Simulation summary

* K$_2$InTiCl$_6$ (space group P$\bar{1}$, no. 2): DFT-HSE06 calculated direct gap E$_g$^dir 2.70 eV
* KSrHgBi (space group F-43m): DFT-HSE06 calculated direct gap E$_g$^dir 1.07 eV, calculated energy gap including spin-orbit interaction 0.60 eV, calculated lowest direct bandgap including spin-orbit interaction 0.60 eV
* Rb$_2$ThCl$_8$ (space group C2/m, no. 12): DFT-HSE06 calculated direct gap E$_g$^dir 4.35 eV, calculated energy gap including spin-orbit interaction 4.35 eV, calculated lowest direct bandgap including spin-orbit interaction 4.35 eV
* CoFe2(PO4)3 (space group R-3c): DFT-HSE06 calculated direct gap E$_g$^dir 1.80 eV